When a substrate-free Hf0.5Zr0.5O2 film with a thickness of 8 cation layers, cut parallel to the (110) plane of the polar Pca21 crystal (spontaneous polarization along c, Hf/Zr/Hf/Zr plane sequence, bare slab) is calculated with r2SCAN+rVV10 (remark: this method missed its lab check), the change from the bulk in the spacing between cation layers 1 and 2 (counted from the surface, mean of both faces) is -17.8 %, the change from the bulk in the spacing between cation layers 2 and 3 (counted from the surface, mean of both faces) is 8.1 %, the change from the bulk in the spacing between cation layers 3 and 4 (counted from the surface, mean of both faces) is -5.9 % and the change from the bulk in the spacing between cation layers 4 and 5 (counted from the surface, mean of both faces) is 3.5 %.